Compound, Space group, Method, Density [g/cm³], Mean distance to the nearest neighbour [Å], Lattice constant a [Å], Lattice constant c [Å], Mean distance from the Ti site to its 6 nearest neighbours [Å]
TiNbN2, "P4/mmm, No. 123", PBEsol, 7.047, 2.148, 3.042, 4.296, 2.150